First-principles data

r²SCAN run on stannite CuMn2InSe4, ε_[110] = +1%, uniaxial finished: effective mass of electrons = 0.23 m_e